compound, space group, functional, result
YbIn2P2, R-3m, r2SCAN meta-GGA, avg. Bader charge (Yb) 1.47 e; avg. Bader charge (In) 0.65 e; avg. Bader charge (P) -1.39 e
orthorhombic ScNi4Ga, "Cmmm, #65", r2SCAN meta-GGA, ρλ along the worst axis 13.6 ×10⁻¹⁶ Ω m²